Computed values

MACE-MPA-0 (machine-learned potential) run on Zn2In2O5 [R3m] finished: elastic stiffness constant C44 = 45.74 GPa, Poisson's ratio (Hill) = 0.351, longitudinal wave velocity of the polycrystalline aggregate = 5.675 km s⁻¹, polycrystalline transverse sound velocity = 2.722 km s⁻¹, θ_D^el = 382.8 K
optB88-vdW run on BaBi2O4 [R-3m] finished: elastic stiffness constant C44 = -0.97 GPa
PET-MAD-S 1.6 (machine-learned potential) run on CaTiPt2Sn [I-4m2] finished: elastic stiffness constant C44 = 29.41 GPa, Poisson's ratio (Hill) = 0.370, longitudinal wave velocity of the polycrystalline aggregate = 4.040 km s⁻¹, polycrystalline transverse sound velocity = 1.835 km s⁻¹, θ_D^el = 223.8 K
DFT-PBEsol run on MgHg3S3Se [R3m] finished: elastic stiffness constant C44 = 13.62 GPa, Poisson's ratio (Hill) = 0.374, longitudinal wave velocity of the polycrystalline aggregate = 3.444 km s⁻¹, polycrystalline transverse sound velocity = 1.544 km s⁻¹, θ_D^el = 176.0 K
rVV10+SOC run on MgIrCuGa [F-43m] finished: elastic stiffness constant C44 = 71.79 GPa, Poisson's ratio (Hill) = 0.413
DFT-PBEsol run on Cd4HgSe5 [I-4m2] finished: elastic stiffness constant C44 = 22.22 GPa, Poisson's ratio (Hill) = 0.366, longitudinal wave velocity of the polycrystalline aggregate = 3.428 km s⁻¹, polycrystalline transverse sound velocity = 1.574 km s⁻¹, θ_D^el = 173.4 K
DFT-PBEsol run on CuIn2PSe2 [I-4m2] finished: elastic stiffness constant C44 = 34.48 GPa, Poisson's ratio (Hill) = 0.325, longitudinal wave velocity of the polycrystalline aggregate = 4.243 km s⁻¹, polycrystalline transverse sound velocity = 2.159 km s⁻¹, θ_D^el = 247.9 K
PET-OMat-S (machine-learned potential) run on Sc2NiZn3 [R-3m] finished: elastic stiffness constant C44 = 47.56 GPa, Poisson's ratio (Hill) = 0.297, longitudinal wave velocity of the polycrystalline aggregate = 5.016 km s⁻¹, polycrystalline transverse sound velocity = 2.694 km s⁻¹, θ_D^el = 354.5 K
MEAM (force field) run on FeNi5 [P-62m] finished: elastic stiffness constant C44 = 68.37 GPa, Poisson's ratio (Hill) = 0.303, longitudinal wave velocity of the polycrystalline aggregate = 5.793 km s⁻¹, polycrystalline transverse sound velocity = 3.079 km s⁻¹, θ_D^el = 458.3 K
PET-OMat-S (machine-learned potential) run on Al5As2Bi3 [R3m] finished: elastic stiffness constant C44 = 24.84 GPa, Poisson's ratio (Hill) = 0.261, longitudinal wave velocity of the polycrystalline aggregate = 3.987 km s⁻¹, polycrystalline transverse sound velocity = 2.267 km s⁻¹, θ_D^el = 243.3 K
SevenNet-l3i5 (machine-learned potential) run on YScTi [I4mm] finished: elastic stiffness constant C44 = 17.96 GPa, Poisson's ratio (Hill) = 0.394, longitudinal wave velocity of the polycrystalline aggregate = 4.620 km s⁻¹, polycrystalline transverse sound velocity = 1.934 km s⁻¹, θ_D^el = 225.7 K
MACE-MPA-0 (machine-learned potential) run on Ti3Ru2Ga [P4/mmm] finished: elastic stiffness constant C44 = 69.47 GPa, Poisson's ratio (Hill) = 0.354, longitudinal wave velocity of the polycrystalline aggregate = 5.404 km s⁻¹, polycrystalline transverse sound velocity = 2.571 km s⁻¹, θ_D^el = 348.9 K
rVV10 run on SrS2O6 (strontium dithionate) [R3] finished: elastic stiffness constant C44 = 1.95 GPa, Poisson's ratio (Hill) = 0.316
PET-MAD-S 1.6 (machine-learned potential) run on Hf4Si2CN [P-3m1] finished: elastic stiffness constant C44 = 132.2 GPa, Poisson's ratio (Hill) = 0.244, longitudinal wave velocity of the polycrystalline aggregate = 4.910 km s⁻¹, polycrystalline transverse sound velocity = 2.856 km s⁻¹, θ_D^el = 380.7 K
DFT-PBEsol run on Ti2VZn [P4/mmm] finished: elastic stiffness constant C44 = 62.88 GPa, isotropically averaged Drude plasma energy = 4.410 eV, intraband plasma frequency ω_p (E ∥ ab) = 4.680 eV, free-carrier plasma energy in the c direction = 3.813 eV, product of resistivity and electron mean free path, averaged over directions = 7.819 10⁻¹⁶ Ω m², ρ_0λ within the basal plane = 6.945 10⁻¹⁶ Ω m²
PET-OMat-S (machine-learned potential) run on Ni2CuIn [P4/mmm] finished: elastic stiffness constant C44 = 87.66 GPa, Poisson's ratio (Hill) = 0.308, longitudinal wave velocity of the polycrystalline aggregate = 4.932 km s⁻¹, polycrystalline transverse sound velocity = 2.595 km s⁻¹, θ_D^el = 364.7 K
PET-OMAD-S (machine-learned potential) run on InGa2Al3P6 [P-4m2] finished: elastic stiffness constant C44 = 51.24 GPa, Poisson's ratio (Hill) = 0.281, Vickers hardness H_V from an empirical formula = 6.026 GPa, longitudinal wave velocity of the polycrystalline aggregate = 6.196 km s⁻¹, polycrystalline transverse sound velocity = 3.418 km s⁻¹, θ_D^el = 410.3 K
PET-OMAD-S+D3(BJ) (machine-learned potential) run on Cs2TiI2Br4 [I4/mmm] finished: elastic stiffness constant C44 = 15.02 GPa, highest zone-center phonon frequency of the computed cell = 255.9 cm⁻¹, Poisson's ratio (Hill) = 0.261, longitudinal wave velocity of the polycrystalline aggregate = 2.447 km s⁻¹, polycrystalline transverse sound velocity = 1.392 km s⁻¹, θ_D^el = 144.2 K
PET-OMAD-S (machine-learned potential) run on Ag2HgGeSe4 [I-42m] finished: elastic stiffness constant C44 = 19.87 GPa, Poisson's ratio (Hill) = 0.386, longitudinal wave velocity of the polycrystalline aggregate = 3.296 km s⁻¹, polycrystalline transverse sound velocity = 1.423 km s⁻¹, θ_D^el = 161.8 K
CHGNet 0.3.0 (machine-learned potential) run on YLuV2O8 [I-4m2] finished: elastic stiffness constant C44 = 29.72 GPa, Poisson's ratio (Hill) = 0.359, longitudinal wave velocity of the polycrystalline aggregate = 5.837 km s⁻¹, polycrystalline transverse sound velocity = 2.738 km s⁻¹, θ_D^el = 385.7 K
PET-OMAD-S (machine-learned potential) run on Ta5Mo2 [I4/mmm] finished: elastic stiffness constant C44 = 39.29 GPa, Poisson's ratio (Hill) = 0.394, longitudinal wave velocity of the polycrystalline aggregate = 4.070 km s⁻¹, polycrystalline transverse sound velocity = 1.700 km s⁻¹, θ_D^el = 223.2 K
PET-MAD-S 1.6 (machine-learned potential) run on VTiRh6 [P4/mmm] finished: elastic stiffness constant C44 = 170.0 GPa, Poisson's ratio (Hill) = 0.257, longitudinal wave velocity of the polycrystalline aggregate = 6.072 km s⁻¹, polycrystalline transverse sound velocity = 3.474 km s⁻¹, θ_D^el = 480.5 K
SevenNet-0 (machine-learned potential) run on CdSn2As2 [R-3m] finished: elastic stiffness constant C44 = 14.18 GPa, Poisson's ratio (Hill) = 0.353, longitudinal wave velocity of the polycrystalline aggregate = 3.037 km s⁻¹, polycrystalline transverse sound velocity = 1.448 km s⁻¹, θ_D^el = 164.3 K
DFT-HSE06 run on TaPtCuZn [F-43m] finished: elastic stiffness constant C44 = 102.0 GPa, Poisson's ratio (Hill) = 0.399
PET-MAD-S 1.6 (machine-learned potential) run on BaCdBiF [P4/nmm] (remark: doubtful: the cell is unstable against strain in DFT) finished: elastic stiffness constant C44 = 19.79 GPa, Poisson's ratio (Hill) = 0.293, longitudinal wave velocity of the polycrystalline aggregate = 2.814 km s⁻¹, polycrystalline transverse sound velocity = 1.522 km s⁻¹, θ_D^el = 168.7 K
PET-OMat-S (machine-learned potential) run on Co2FeSn [P4/mmm] finished: elastic stiffness constant C44 = 96.61 GPa, Poisson's ratio (Hill) = 0.343, longitudinal wave velocity of the polycrystalline aggregate = 4.913 km s⁻¹, polycrystalline transverse sound velocity = 2.401 km s⁻¹, θ_D^el = 337.3 K
PET-OMat-S (machine-learned potential) run on MgNiPd2 [P4/mmm] finished: elastic stiffness constant C44 = 89.22 GPa, Poisson's ratio (Hill) = 0.371, longitudinal wave velocity of the polycrystalline aggregate = 4.550 km s⁻¹, polycrystalline transverse sound velocity = 2.062 km s⁻¹, θ_D^el = 285.1 K
SevenNet-0 (machine-learned potential) run on CoPt5 [P-62m] finished: elastic stiffness constant C44 = 35.82 GPa, Poisson's ratio (Hill) = 0.414, longitudinal wave velocity of the polycrystalline aggregate = 3.888 km s⁻¹, polycrystalline transverse sound velocity = 1.487 km s⁻¹, θ_D^el = 203.2 K
MACE-MPA-0 (machine-learned potential) run on InSbS2 [P4/mmm] finished: elastic stiffness constant C44 = 4.10 GPa, Poisson's ratio (Hill) = 0.402, longitudinal wave velocity of the polycrystalline aggregate = 3.706 km s⁻¹, polycrystalline transverse sound velocity = 1.503 km s⁻¹, θ_D^el = 176.5 K
GFN1-xTB (tight binding) run on ordered In0.2Ga0.8P [I-4m2] finished: elastic stiffness constant C44 = 46.91 GPa, Poisson's ratio (Hill) = 0.279, Vickers hardness H_V from an empirical formula = 5.593 GPa, longitudinal wave velocity of the polycrystalline aggregate = 5.525 km s⁻¹, polycrystalline transverse sound velocity = 3.057 km s⁻¹, θ_D^el = 356.6 K
Stillinger-Weber (force field) run on Zn8Se5Te3 [P3m1] finished: elastic stiffness constant C44 = 24.26 GPa, Poisson's ratio (Hill) = 0.318, longitudinal wave velocity of the polycrystalline aggregate = 4.663 km s⁻¹, polycrystalline transverse sound velocity = 2.408 km s⁻¹, θ_D^el = 274.8 K
MACE-MPA-0 (machine-learned potential) run on TiNb3C2P2 [P3m1] finished: elastic stiffness constant C44 = 164.8 GPa, Poisson's ratio (Hill) = 0.263, longitudinal wave velocity of the polycrystalline aggregate = 7.953 km s⁻¹, polycrystalline transverse sound velocity = 4.509 km s⁻¹, θ_D^el = 628.3 K